Calculated properties

- Ba3(BO3)P (P6_3/mmc, hexagonal), C substitutional on P, at the defect's most favorable μ limit: r2SCAN with HSE06 band edges defect formation energy with EF halfway between the VBM and CBM 3.06 eV
- InP, Cu substitutional on In, at the defect's most favorable μ limit: r2SCAN+rVV10 with HSE06 band edges (remark: further charges may be stable) defect formation energy with EF halfway between the VBM and CBM 1.50 eV